compound & system & method & remark & result \\
\hline
CH$_3$OH* on PF$_3$-precovered Ru(0001), 2.9 PF$_3$ nm⁻² & 1.02 nm² cell & rev-vdW-DF2 & - & shortest O–Ru bond length between adsorbate and surface 2.24 Å; C–H bond length in the adsorbate 1.10 Å; C–O bond length in the adsorbate 1.45 Å; O–H bond length in the adsorbate 0.98 Å \\
hydroxylated monoclinic HfO2(-111), with 2.3 terminal OH and 2.3 bridging OH per nm² & O atom (bonded to C and Si; accepting an H bond from O) of intact adsorbed (3-aminopropyl)triethoxysilane, coverage 0.76 per nm² & PBEsol ΔSCF on r2SCAN+rVV10 geometries & not checked against measurements; partly dissociated, with a bond stretched by over 18%; a bond of the surface opens & core-level O 1s binding-energy shift (relative to O bonded to C and Si in gaseous APTES) -0.43 eV \\
diffusion of subsurface F toward the Si-terminated PtSi(011) surface & axes b < a < c, 1.3 F atoms/nm², from its most stable site up to 2.37 Å deep to that on the surface & RPBE + harmonic transition-state theory on rescaled rev-vdW-DF2 geometries and vibrations & not checked against measurements; the saddle leads to a state with a displaced host atom & log₁₀(k/s⁻¹) at 200 °C -0.2; log₁₀(k/s⁻¹) at 300 °C 2.0; log₁₀(k/s⁻¹) at 400 °C 3.6 \\
amorphous SiO2 with 4.1 OH per nm² & etch step (*O)SiCl3 + Cl2(g) → *OCl + SiCl4(g) (Cl2 breaking the last Si-O back bond; once the site has reacted with 2 HCl), at the Si that starts bonded to O at 1.61, Cl at 2.01, Cl at 2.03 and Cl at 2.04 Å, whose 1.61 Å bond breaks, 1.45 nm² cell & rev-vdW-DF2//r2SCAN+rVV10 & not checked against measurements; one patch of a glass that a learned potential made; one site of one small amorphous model; the surface is metastable, as it has a lower form & E$_{ads}$ = E(surface + reactant) − E(surface) − E(reactant) -0.26 eV; ΔE (separated reactants → separated products) 1.36 eV; ΔE$_{rxn}$ (separated reactants → separated products, best site found) 1.26 eV; reaction energy from separated reactants to adsorbed products 1.01 eV; desorption energy E$_{des}$ of the volatile product 0.35 eV \\